[PBE0-D3(BJ)] gaseous GeH3: permanent electric dipole moment = 0.02 D, HOMO energy level = -6.28 eV, calculated ΔE_HOMO-LUMO = 3.50 eV, ZPE correction to the electronic energy = 52.6 kJ/mol, standard molar entropy at 298 K = 230 J/(mol K), harmonic wavenumber of the most intense infrared absorption = 2142 cm^-1
[transition-state theory on r2SCAN+rVV10] single Cu adatom at an A-type step on Cu(111) with Ta in every other edge site (remark: this method missed its lab check on barriers; the added element's arrangement is assumed): Γ_hop per path for step descent at 25 °C = 1.2e+06 s⁻¹, Γ_hop per path for step descent at 100 °C = 2.2e+07 s⁻¹, Γ_hop per path for step descent at 250 °C = 6.3e+08 s⁻¹, Γ_hop per path for step descent at 400 °C = 4e+09 s⁻¹
[r2SCAN+rVV10] hydroxylated wurtzite ZnO(0001) with 5.6 nm⁻² bridging OH, dosed to an adsorbed HCl coverage of 0.9 nm⁻², in-plane supercell area: 1.08 nm2 (remark: a rebuilt layer, which a real surface needn't reach; the polar slab has an unscreened field): E_v of the slab relative to E_vac = -5.55 eV, slab E_C relative to the vacuum level = -3.89 eV
[transition-state theory on optB88-vdW//r2SCAN+rVV10] amorphous Al2O3 surface bearing 7.2 OH groups per nm², reaction Zr(NMe2)4 → Zr(NMe2)3* + NMe2* (Zr(NMe2)4 = tetrakis(dimethylamido)zirconium), 1.11 nm² supercell, gas pressure 10 Pa (remark: r2SCAN+rVV10 missed its lab check on sticking probabilities; crowded by its periodic images; includes a surface proton's move; one patch of a glass that a learned potential made; other bonds change too; the saddle may be that of another motion; the slab has a lower form; with estimated vibrations): lg(k/s⁻¹) for the reaction starting from the adsorbed state, 250 °C = 2.8
[rev-vdW-DF2] the reaction CHNH2* → CHNH* + H* on Al/Rh-terminated RhAl(110) (remark: not checked against measurements): surface reaction energy ΔE, each adsorbate in its own cell = -0.40 eV
[LC-ωPBE-D3(BJ)/SMD//B3LYP-D4] the aqueous cleavage of the Ge-Si bond of GeH2(SiH3)-SiH3 (a cluster model of SiGe) by HO2⁻ (keeping its O-O bond), 3 further explicit waters, etchant at 1 mol/L, direct path with no adduct (remark: this method missed its lab check; no saddle was found, so a constrained structure stands in for it): G(TS1) − G(separated reactants) for Ge-O formation and Ge-Si cleavage at 25 °C = 135.6 kJ/mol
[HSE] rhombohedral antimony tritelluride, point defect Cu_i, using elemental reference phases for the atomic chemical potentials (remark: an unsure finite-size correction; a lower state may be missing; not checked against measurements): formation energy ΔE_f with the Fermi level at the center of the bandgap = 0.45 eV, defect charge state q (E_F at midgap) = 1 e, formation energy at the VBM for charge state +1 = 0.23 eV
[r2SCAN+rVV10//rev-vdW-DF2] H loss from CH2N* to give HCN* and H* on Si-terminated C49-TiSi2(021) (a axis shortest, b axis longest) (remark: not checked against measurements): surface reaction energy ΔE, each adsorbate in its own cell = 0.20 eV
[PBE0-D3(BJ)//ωB97X-D3(BJ)] the gas-phase dissociation PtBr2(CO)2 → PtBr(CO)2 + Br (remark: not checked against measurements): bond dissociation energy (BDE) at 0 K = 2.85 eV
[r²SCAN] hexagonal boron nitride, nearest-neighbor C_B–C_N pair, expt. lattice, q = +1, C2v: ⟨d(C–N)⟩ over 2 N neighbours of the defect C closest to N = 1.372 Å, carbon–carbon bond distance in the defect centre = 1.424 Å, net spin magnetic moment = 1 μB
[PBEsol + Landauer transport] F interstitial solute at the 70° (10 -6 -4 1)/(8 -6 -2 -9) asymmetric GB in hcp-Ru, ML-potential energy ranking 57 of 79 (1 = lowest energy), solute loading 0.99 atoms per nm² (remark: the same calculation in r2SCAN missed its lab check on pure metals' clean boundaries; it moved off that site as it relaxed): change in specific resistance relative to the clean grain boundary = 0.024 fΩ m², specific resistance = 0.786 fΩ m², average reflection probability R for electrons incident from the (10 -6 -4 1) grain = 52.4 %, average reflection probability R for electrons incident from the (8 -6 -2 -9) grain = 58.1 %, specific Landauer conductance (per unit area) = 0.7027 ×10¹⁵ S/m²
[PBEsol (partly with r2SCAN force constants) + T-matrix] zinc-blende boron monophosphide (space group F-43m), point defect Ni_i, zero net charge (remark: not checked against measurements): ν_res for phonon scattering = 3.0 THz